Calculated properties

Q: What does r2SCAN+rVV10 give for palladium substituting for nickel (next to 2 Co, 3 Ni and 6 Si) in Co3Ni3Si4 (space group #25) (substituted fraction x = 1/12) (remark: doubtful: it includes the strain energy of another functional's geometry)?
A: The substitution energy is 0.25 eV.

Q: What does DFT (PBEsol) give for nickel substituting for platinum (site 3 of 3) in Pt5Au (space group #123) (substituted fraction x = 1/20)?
A: The substitution energy is -0.16 eV.

Q: What does DFT (PBEsol) give for scandium substituting for gadolinium in GdLa3O (space group #65) (substituted fraction x = 1/6)?
A: The substitution energy is 0.06 eV.

Task: estimate the r2SCAN+D3(BJ)-ATM result for strontium substituting for rubidium (site 2 of 2) in CsRb4I5 (space group #166) (substituted fraction x = 1/12) (remark: doubtful: it includes the strain energy of another functional's geometry).
Answer: substitution energy 1.39 eV

Q: What does DFT (r2SCAN) give for Al substituting for Ga in Zr5Co2Ga (space group I4/mcm) (1 in 4)?
A: The substitution energy is 0.54 eV.

Task: estimate the DFT (PBEsol) result for Hg substituting for Al (site 2 of 2) in Sc2GaAl2N5 (space group R3m) (1 in 8) (remark: doubtful).
Answer: substitution energy 7.41 eV

Task: estimate the r2SCAN+rVV10 result for Sn substituting for Hg in HgTe (space group F-43m) (1 in 16).
Answer: substitution energy 0.75 eV

Q: What does r2SCAN+D3(BJ)-ATM give for vanadium substituting for titanium in 1T-titanium(IV) sulfide (space group #164) (substituted fraction x = 1/9)?
A: The substitution energy is 1.70 eV.

Task: estimate the DFT (PBEsol) result for Ni substituting for Cu in SrCu2O3 (space group Cmmm) (1 in 12) (remark: doubtful).
Answer: substitution energy -0.16 eV

Q: What does SOGGA11 give for copper substituting for manganese in V6MnIn (space group #200) (substituted fraction x = 1/4) (remark: doubtful: it includes the strain energy of another functional's geometry)?
A: The substitution energy is 0.52 eV.

Q: What does vdW-DF2 give for bismuth substituting for tin in SrMg6Sn2 (space group #123) (substituted fraction x = 1/8) (remark: doubtful: it includes the strain energy of another functional's geometry)?
A: The substitution energy is -0.09 eV.

Q: What does DFT (LDA) give for bismuth substituting for selenium (site 2 of 2) in MoSeTe (space group #44) (substituted fraction x = 1/8) (remark: doubtful: it includes the strain energy of another functional's geometry)?
A: The substitution energy is 2.12 eV.

Task: estimate the r2SCAN-L result for mercury substituting for gold (site 4 of 7) in Au13Cu3 (space group #38) (substituted fraction x = 1/26) (remark: doubtful: it includes the strain energy of another functional's geometry).
Answer: substitution energy 0.29 eV

Task: estimate the DFT (PBEsol) result for iodine substituting for selenium in scandium monoselenide (space group #187) (substituted fraction x = 1/18).
Answer: substitution energy 1.48 eV

Task: estimate the SCAN+rVV10 result for Sn substituting for As (site 6 of 6) in GaAl3B2As6 (space group P3m1) (1 in 18) (remark: doubtful: it includes the strain energy of another functional's geometry).
Answer: substitution energy 1.99 eV

Q: What does DFT (PBEsol) give for cadmium substituting for gallium in SrPtGa (space group #187) (substituted fraction x = 1/8) (remark: doubtful)?
A: The substitution energy is 0.66 eV.